DFT results

Formula  Symmetry  Method  Remark  Result  expt.
Ti₂Si  I4/mcm  DFT-r2SCAN  -  total magnetic moment per atom 0.00 Bohr magnetons per atom  -
Sc₄GaTe₃  Pm3̄m  r2SCAN+rVV10  -  bulk modulus 71 GPa  -
TiMo₇(103) surface  P4/mmm  DFT-r2SCAN  -  E_surf 3.30 J m-2  -
TiSi₂(010) [Fddd] on top of Ba₅Nb₄O₁₅(0001) [P3̄m1]  -  r2SCAN+rVV10  this method failed a lab check: work of separation  ideal work of separation 1.14 J m-2  -
N-terminated TaN(0001) (tungsten carbide structure)/TiN(001) interface  -  r2SCAN+rVV10  -  ideal work of separation 3.64 J m-2; work of adhesion (capped at twice the metal surface energy) 3.56 J m-2; wetting angle 0 degrees; metal–substrate distance 1.91 angstrom  -
I4/mcm Mo5Si3(100) on R-3 NiTiO3(10-11)  -  r2SCAN+rVV10 with HSE06 band edges  this method failed a lab check: a barrier's change between two metals on one substrate  Schottky barrier to the conduction band 0.739 eV; Schottky barrier to the valence band 3.43 eV  -
KCl(110) (rock salt structure)/Al(111) interface  -  r2SCAN+rVV10  -  metal–substrate distance 2.93 angstrom  -
β-Al0.25In0.5Ga1.25O3/β-Ga1.75In0.25O3, strained to β-Ga1.75In0.25O3 (010)  -  a dielectric-dependent hybrid with spin–orbit coupling  -  conduction-band edge of the second layer above that of the first layer 0.0398 eV; calculated energy gap of the first layer 4.57 eV; calculated energy gap of the second layer 4.75 eV  -
YOF(0001) [R3̄m] on top of LaVO₄(001) [P2₁/c]  -  r2SCAN+rVV10  -  ideal work of separation 0.874 J m-2; shortest nearest-neighbour distance across the interface 2.27 angstrom; interface dipole (ID) -0.483 eV  -
V₅Si₃(100) [I4/mcm] on Ag₂BaGeS₄(001) [I4̄2m]  -  r2SCAN+rVV10 with HSE06 band edges  this method failed a lab check: a barrier's change between two metals on one substrate  Schottky barrier to the conduction band 0.823 eV; Schottky barrier to the valence band 0.804 eV  -
Ba₂ZnBi₂(010) [Ibam] on top of Cs₂TeCl₆(100) [Fm3̄m]  -  r2SCAN+rVV10  -  ideal work of separation 0.292 J m-2; shortest nearest-neighbour distance across the interface 3.33 angstrom; interface dipole (ID) 0.314 eV  -
Bi₂Ti₂O₇  Fd3̄m  DFT-r2SCAN  -  calculated band-gap energy 3.06 eV  band gap 2.8 eV (pyrochlore, approximate)
RbGeI₃(110) [Pm3̄m] on top of Si(100) [Fd3̄m], coincidence cell 2  -  r2SCAN+rVV10  -  shortest nearest-neighbour distance across the interface 2.49 angstrom; interface dipole (ID) 0.610 eV  -
CaTiO₃(001) [Pnma] on top of ZnSnP₂(110) [I4̄2d], coincidence cell 2  -  r2SCAN+rVV10  -  ideal work of separation 1.21 J m-2; shortest nearest-neighbour distance across the interface 2.09 angstrom; interface dipole (ID) -1.88 eV  -
TiC(100)/BiOI monolayer  -  r2SCAN+rVV10  -  unrelaxed work of separation W_sep 0.324 J m-2; interlayer spacing at the contact 3.43 angstrom; WF of the contact 4.69 eV; vacuum-level shift ΔE_vac upon sheet adsorption -0.102 eV  -
I4/mmm Pt2Si(101) on P4/mmm TiAlN2(001) [rock salt (100)]  -  r2SCAN+rVV10  -  ideal work of separation 2.50 J m-2; shortest nearest-neighbour distance across the interface 2.20 angstrom; work function difference (film minus the substrate) 3.42 eV  -